Simulation summary

Formula & Case & Theory & Remark & Log10 of the rate constant of the reaction from the adsorbed state in s⁻¹ (250 °C) \\
\hline
a-SiO$_2$ with a surface OH coverage of 4.1 per nm² & reaction O-H* + AlMe2(OiPr) → O-AlMe(OiPr)* + CH4 (AlMe2(OiPr) = isopropoxodimethylaluminium) at a full inhibitor layer of bis(dimethylamino)dimethylsilane (bound by SiMe2(NMe2)2 + H* → SiC4H12N* + C2H7N; 2.1 per nm²), less one molecule per cell,, supercell area 1.45 nm², p$_{gas}$ = 10 Pa & transition-state theory on rev-vdW-DF2//r²SCAN+rVV10 & not checked against measurements; one patch of a glass that a learned potential made; the reference layer relaxed to a lower form; the slab has a lower form; with estimated vibrations & 0.3 \\